Calculated properties

crystal; symmetry; system; lab value; functional; remark; result
orthorhombic ordered Cd0.125Zn0.875Se0.25Te0.75; Pmm2; -1.6% biaxial strain in the (010) plane; -; PBEsol; -; softest optical mode frequency at q = 0 (negative if unstable) 29.29 cm^-1
LiNbO3-type zinc metastannate; R3c; +4.5% uniaxial strain along [1-100]; unstrained ZnSnO3 (R3c): band gap = 3.4 eV; HSE06; -; calculated smallest valence-to-conduction band gap at the same k-point 2.912 eV
Be2CdZnTe4; P3m1; -; -; PBEsol; -; ΔEf -0.30 eV per atom
trigonal Ru2Al2Ge; P-3m1; on the lattice of Co2Al2Ge; -; r2SCAN; -; "mean nearest-neighbour (NN) spacing 2.376 Å; avg. NN distance at the Ru site (11 neighbors) 2.523 Å"
orthorhombic La2AgPt5Al4; Cmmm; -; -; r2SCAN; -; "volumetric mass density 11.00 g/cm³; mean nearest-neighbour (NN) spacing 2.678 Å; length of lattice vector a 5.605 Å; b 9.890 Å; unit cell dimension c 7.998 Å; average bond length from Ag to its 8 closest atoms 2.744 Å"
orthorhombic Rb2NbSeI2Br3; Fmm2; -; -; PBEsol; doubtful; "mean clamped-ion dielectric constant 5.300; zero-frequency electronic refractive index (directional average) 2.302"
trigonal In2Ga4PBi5; P3m1; -; -; LDA; -; ΔEf 0.03 eV per atom
tetragonal PtPd; I4_1/amd; -; -; AM05; -; ΔEf -0.02 eV per atom